DFT results

[r2SCAN shifted to the HSE06 gap] Sr2PN3 (Cmce, #64): refractive index n along [100] at λ = 589 nm = 2.15, RI at 589 nm (along b) = 2.23, n (E ∥ c, λ = 589 nm) = 2.22